Calculated properties

Compound; Symmetry; Case; Method; Remark; Result
Rh; -; N interstitial migration; r2SCAN; -; ΔEm for 3D migration 1.26 eV
ordered crystalline InGaZnO4; -; N interstitial migration, singly negative; CCSD(T) embedded in RPA+; this method missed its lab check; Em along [0 1 0] 1.14 eV
polar orthorhombic HfO2; -; B interstitial migration, triply positive; RPA+ on r²SCAN's orbitals; this method missed its lab check; Em along [0 0 1] 0.68 eV
Cu2CdSiSe2S2; No. 5; Cu interstitial migration, ion charge: 1, path: the easiest; HSE06 on a learned potential's paths; -; migration barrier Em 0.35 eV
WS2; -; Li migration by the interstitial mechanism, bulk 2H, charge +1; CCSD(T) embedded in RPA+; "The program warned of gap_may_close; this method missed its lab check"; diffusion barrier in the (0 0 1) plane 0.57 eV
Al2O3; -; As migration by the interstitial mechanism, corundum, charge -1; HSE06; this method missed its lab check; ΔEm for three-dimensional migration 1.23 eV
Fr2KI3; P-3m1; K migration by the interstitial mechanism, charge: 1, path: the easiest; r²SCAN+rVV10 on a learned potential's paths; -; migration barrier Em 0.23 eV
Si2N2O; Cmc21; Pt migration by the interstitial mechanism, orthorhombic, charge 0; HSE06; -; Em along [0 0 1] 0.70 eV